NaLuSe2 in R-3m was studied in MACE-MPA-0 (machine-learned potential), where its volume equals 25 Å³/atom.